First-principles data

tetragonal Ni2LaP2 (space group I4/mmm), (001) facet, spin-paired calculation by r²SCAN → E_surf 1.21 J m⁻²
tetragonal Au3PdY2 (space group P4mm), (111) facet by LDA → E_surf 1.34 J m⁻²
triclinic Ga3InSe5 (space group P1), (010) facet by r2SCAN+rVV10 → E_surf 0.47 J m⁻²
cubic Cu3Mn (space group Pm-3m), (211) facet by r²SCAN → E_surf 1.65 J m⁻²
cubic Sr5Ba4B6N12 (space group P-43m), (110) facet by r²SCAN → E_surf 1.88 J m⁻²
tetragonal Cd2MgCaTe4 (space group I-4), (103) facet by r²SCAN → E_surf 0.36 J m⁻²
cubic Ir2Ta4N (space group Fd-3m), (311) facet by r²SCAN → E_surf 2.71 J m⁻²
tetragonal ZrPbBa3O7 (space group I4mm), (110) facet by r²SCAN → E_surf 0.98 J m⁻²
orthorhombic CuTi3O (space group Cmcm), (130) facet by r²SCAN → E_surf 1.86 J m⁻²
trigonal Pt2W2C (space group P-3m1), (01-13) facet by r²SCAN → E_surf 1.57 J m⁻²
rhombohedral Al3GaGe2SbAs3 (space group R3m), (11-20) facet by r²SCAN → E_surf 0.79 J m⁻²
Mg2RhCuSb2 (space group I-42d), (213) surface by r2SCAN+rVV10 → E_surf 1.30 J m⁻²
Mg9MnO10 (space group Cmmm), (100) surface by r²SCAN → E_surf 0.93 J m⁻²
cubic La3CSb (space group Pm-3m), (210) facet by r2SCAN+rVV10 → E_surf 0.94 J m⁻²
orthorhombic MoPbBa2O6 (space group Cmc2_1), (111) facet by r²SCAN → E_surf 0.33 J m⁻²
monoclinic BaSrO4 (space group C2/m), (001) facet by r²SCAN → E_surf 0.50 J m⁻²